First-principles data

Compound; Space group; Case; Method; Hole eff. mass (directional harmonic avg.) [m_e]
TiSiC2; P-4m2; -; r2SCAN meta-GGA; 0.738
rocksalt barium monosulfide; -; +1% (001) biaxial strain; GLLB-SC; 0.677